Calculated properties

formula & system & functional & remark & IAO-derived net atomic charge q(F) in the ground state [e] \\
\hline
amorphous Al2O3 on amorphous InGaZnO4 & added F atom (bonded to 1 Al at 1.81 Å and 1 Ga at 1.91 Å with an angle of 120°; 0.9 Å into the amorphous Al2O3 from the interface) at an O vacancy with added F (charge +1; 0.9 Å into the amorphous Al2O3 from the interface) in a stack & HSE06 & one small model of the interface; includes a wider rearrangement of the stack; atoms move off their sites & -0.48 \\